amorphous InGaZnO_x (In/Ga/Zn molar ratio 2/2/1), In atom (bonded to 6 O; 2.69 Å from the defect) at interstitial H (charge +1; as a hydroxyl; nearest metals Zn at 2.4 Å, Zn at 2.4 Å, In at 2.7 Å, In at 3.4 Å and Ga at 3.5 Å) by HSE06 on r2SCAN geometries (remark: such values missed their lab check, which had only other elements; a learned potential made the glass; the sign means little, as η is near 1) → ¹¹⁵In C_Q -139 MHz
amorphous InGaZnO4 (cooled at 270 K/ps), In atom (bonded to 5 O at 2.07 to 2.34 Å), defect-free, quenched sample 8 by r2SCAN with semicore states (remark: such values missed their lab check, which had only other elements; a learned potential made the glass) → ¹¹⁵In C_Q 231 MHz
amorphous In2O3, In atom (bonded to 5 O at 2.04 to 2.28 Å), defect-free, quenched sample 2 by LAK on r2SCAN geometries (remark: such values missed their lab check, which had only other elements; a learned potential made the glass) → ¹¹⁵In C_Q -200 MHz
amorphous InGaZnO_x (In/Ga/Zn molar ratio 3/1/1), In atom (with a share of the trapped electrons; neighbours O at 2.12, 2.12, 2.32 and 2.50 Å; nearest metal Ga at 2.71 Å; 1.69 Å from the defect) at an O vacancy (charge 0; the missing O was bonded to 3 In and 1 Ga; nearest metals In at 1.7 Å, Ga at 1.7 Å, In at 2.6 Å, In at 2.8 Å and In at 3.5 Å) by HSE06 on r2SCAN geometries (remark: such values missed their lab check, which had only other elements; a learned potential made the glass; the sign means little, as η is near 1) → ¹¹⁵In C_Q 279 MHz, η_Q 0.90